DFT results

crystal  symmetry  case  method  remark  result
1T-hafnium ditelluride  -  Sc_Hf defect, substitution level 1/9  r²SCAN+D3(BJ)  doubtful  density of states within about 0.4 eV of the Fermi level 0.179 states/eV per atom
La5Tl3  I4/mcm, tetragonal  -  HSE06  -  density of states within about 0.4 eV of the Fermi level 0.744 states/eV per atom
Mg3Pt12Bi  P4/mmm, tetragonal  V_Mg⁰ defect (site 2 of 2), 32 atoms per supercell  mBEEF  -  density of states within about 0.4 eV of the Fermi level 0.678 states/eV per atom
B19 MoPt  -  -  PBEsol  -  density of states within about 0.4 eV of the Fermi level 0.682 states/eV per atom
Fe5Co3B4  Amm2, orthorhombic  Ru_Fe defect (next to 4 B, 5 Co and 6 Fe), substitution level 1/15  PBEsol  -  density of states within about 0.4 eV of the Fermi level 0.854 states/eV per atom; spin polarisation near the Fermi level -23.05 %; net spin moment of the cell 33.49 μB; largest spin moment on one atom 1.972 μB
Ti4N2PSb  P-6m2, hexagonal  -  LDA  -  density of states within about 0.4 eV of the Fermi level 0.550 states/eV per atom
Au4In3Sn3Sb2  Cm, monoclinic  Sn_In⁰ defect (site 3 of 3), 36 atoms per supercell  HSE06  -  density of states within about 0.4 eV of the Fermi level 0.343 states/eV per atom
1T-ZrTe2  P-3m1  Ga substituting for Zr, 25% Ga  r²SCAN+D3(BJ)  -  density of states within about 0.4 eV of the Fermi level 0.393 states/eV per atom
Ca6RhPt  Amm2  neutral Ca vacancy (site 1 of 4), 24-atom cell  PBEsol  -  density of states within about 0.4 eV of the Fermi level 0.596 states/eV per atom
BaPtN  P4_2/mmc, tetragonal  Pb_Pt defect, substitution level 1/8  HSE06  -  density of states within about 0.4 eV of the Fermi level 0.320 states/eV per atom
Mn3Ge  I4/mmm, tetragonal  Mn_Ge⁰ defect, 32 atoms per supercell  optPBE-vdW  -  density of states within about 0.4 eV of the Fermi level 0.822 states/eV per atom; spin polarisation near the Fermi level -26.53 %; net spin moment of the cell 7.993 μB; largest spin moment on one atom 2.594 μB
Ti5NbMo4Co2  I4/mmm, tetragonal  -  r²SCAN  -  density of states within about 0.4 eV of the Fermi level 0.909 states/eV per atom; spin polarisation near the Fermi level 4.04 %; largest spin moment on one atom 1.277 μB; energy of mixing from Ti3Mo2Co and Nb3Mo2Co in the P4/mmm structure -39.48 meV/atom
BaAuAl2Ge  I4mm, tetragonal  Si_Ge defect, substitution level 1/5  r²SCAN  -  density of states within about 0.4 eV of the Fermi level 0.301 states/eV per atom
FeB  Cmcm  Li substituting for Fe, 1 in 12  HSE06  -  density of states within about 0.4 eV of the Fermi level 0.243 states/eV per atom; spin polarisation near the Fermi level -4.29 %; net spin moment of the cell 27.96 μB; largest spin moment on one atom 2.890 μB
Au4Ag5InSn2  P3m1  Zn substituting for Sn (site 1 of 2), 1 in 8  r²SCAN  -  density of states within about 0.4 eV of the Fermi level 0.285 states/eV per atom
LiCu2Ag2Zn4  Immm, orthorhombic  -  r²SCAN  -  density of states within about 0.4 eV of the Fermi level 0.252 states/eV per atom; energy of mixing from LiAg4Zn4 and LiCu4Zn4 in the I4/mmm structure 28.89 meV/atom
La2Pt4GeSi3  P-4m2, tetragonal  V_Si⁰ defect (5-fold site), 30 atoms per supercell  r²SCAN+SOC  -  density of states within about 0.4 eV of the Fermi level 0.464 states/eV per atom
Cr3C2 (chrome carbide)  Cmcm, orthorhombic  In_Cr defect (site 1 of 2), substitution level 1/18  OFR2  -  density of states within about 0.4 eV of the Fermi level 0.757 states/eV per atom
SrZn3Sb3  R-3, rhombohedral  -  HSE12s  doubtful  density of states within about 0.4 eV of the Fermi level 0.344 states/eV per atom
η-Fe5Si3  -  Pd_Fe defect (15-fold site), substitution level 1/20  r²SCAN+rVV10  -  density of states within about 0.4 eV of the Fermi level 0.614 states/eV per atom; spin polarisation near the Fermi level -55.83 %; net spin moment of the cell 35.15 μB; largest spin moment on one atom 2.343 μB
Y2PdAu3Al4  P-4m2, tetragonal  Pt_Pd defect, substitution level 1/4  r²SCAN+rVV10  -  density of states within about 0.4 eV of the Fermi level 0.437 states/eV per atom
Sc3Hf2ZrN6  C2/m, monoclinic  -  PBEsol  -  density of states within about 0.4 eV of the Fermi level 0.231 states/eV per atom
CrNi5Cu2  I4/mmm  Co substituting for Cr, 1 in 4  r²SCAN+rVV10  -  density of states within about 0.4 eV of the Fermi level 0.924 states/eV per atom; spin polarisation near the Fermi level -20.67 %; net spin moment of the cell 19.57 μB; largest spin moment on one atom 2.465 μB
UCu2As2  P-3m1, trigonal  V_Cu⁰ defect, 30 atoms per supercell  PBEsol+SOC  -  density of states within about 0.4 eV of the Fermi level 0.982 states/eV per atom; net spin moment of the cell 9.433 μB; largest spin moment on one atom 1.612 μB; largest orbital moment on one atom, in size 2.222 μB